Calculated properties

compound & case & theory & remark & result \\
\hline
Hf$_{0.5}$Zr$_{0.5}$O$_2$:Bi (Pca2₁, 12.5% cation-site substitution, 3.12% of O sites vacant for charge balance) & no applied stress, one quasirandom Hf$_{14}$Zr$_{14}$Bi$_4$O$_{62}$ supercell, lowest-energy route found for polarity inversion of 32 f.u., path unconstrained & LDA & not checked against measurements & polarisation switching barrier 20.7 meV per formula unit \\
charge-compensated La/Sc co-doped polar orthorhombic HfO$_2$ (Pca2_1) with La on 3.12% and Sc on 3.12% of cation sites and vacancies on 1.56% of O sites & no applied stress, one quasirandom Hf$_{30}$LaScO$_{63}$ supercell, lowest-energy route found for polarity inversion of 32 f.u., path unconstrained & LDA & not checked against measurements & polarisation switching barrier 47.7 meV per formula unit \\
ZrO$_2$:Fe (Pca2₁, 12.5% cation-site substitution, 3.12% of O sites vacant for charge balance) & unstressed, one Zr$_{28}$Fe$_4$O$_{62}$ SQS, uniform polarization inversion, SA-type oxygen displacement across the cation planes, Pbcm structure on the path & r²SCAN+rVV10 & not checked against measurements; includes an atom's hop to another site; an electronic state is unsure & polarisation switching barrier 123.3 meV per formula unit; energy of the switched state relative to the initial state, with the dopant sites unchanged 23.0 meV per formula unit; P$_{sp}$ (half the switching charge along c) 73.0 μC/cm2 \\
wurtzite-type GaN with indium substituted on 33.3% of the cation sites & (0001)-oriented film at 0% epitaxial strain, biaxial, one Ga$_{32}$In$_{16}$N$_{48}$ special quasirandom structure, uniform switching through the hexagonal layered (h-BN-type) phase & r2SCAN & not checked against measurements & polarisation switching barrier 509.3 meV per formula unit; energy of the switched state relative to the initial state, with the dopant sites unchanged 0.2 meV per formula unit; P$_{sp}$ (half the switching charge along c) 123.3 μC/cm2 \\
wurtzite Zn0.67Mg0.33O with Be on 16.7% of the cation sites & stress-free, one quasi-random Zn24Mg16Be8O48 cell, lowest unconstrained path found for polarization reversal in 48 formula units & PBEsol & not checked against measurements & polarisation switching barrier 41.8 meV per formula unit \\
Lu/Ta co-substituted Pca2₁ HfO$_2$ (Lu on 3.12% of cation sites, Ta on 3.12% of cation sites) & σ = 0, one Hf$_{30}$LuTaO$_{64}$ SQS supercell, coherent polarization reversal with polar/spacer layer exchange & LDA & not checked against measurements; another path to the same state is lower & polarisation switching barrier 130.0 meV per formula unit \\
polar orthorhombic (Pca21) ZrO2 with La on 6.25% of the cation sites and Ta on 6.25% of the cation sites & stress-free, one quasi-random Zr28La2Ta2O64 cell, lowest unconstrained path found for polarization reversal in 32 formula units & HSE06 on r²SCAN+rVV10 geometries & not checked against measurements; its saddle is one of uniform reversal & polarisation switching barrier 21.8 meV per formula unit \\
wurtzite-type AlN with lutetium substituted on 16.7% of the cation sites & no applied stress, one quasirandom Al$_{40}$Lu$_8$N$_{48}$ supercell, lowest-energy route found for polarity inversion of 48 f.u., path unconstrained & PBEsol & not checked against measurements & polarisation switching barrier 73.8 meV per formula unit \\